We ran HSE06 on Li7SiF3 (#123) and found that its computed energy band gap is 0.00 eV.

We ran HSE06 on SbO2F (#62) and found that its computed energy band gap is 3.52 eV.